According to LAK on r2SCAN geometries, a Ga atom (bonded to 4 O; 3.30 Å from the defect) at an O vacancy (charge +2; the missing O was bonded to 2 In, 1 Ga and 1 Zn; nearest metals Zn at 2.2 Å, In at 2.5 Å, In at 2.6 Å, Ga at 3.0 Å and Ga at 3.3 Å) in a-InGaZnO$_{4}$ at a low density of 5.53 g/cm³ (remark: such values missed their lab check; a learned potential made the glass; includes a lasting rearrangement of the glass) has a NQCC C_Q for Ga-71 of -29.6 MHz.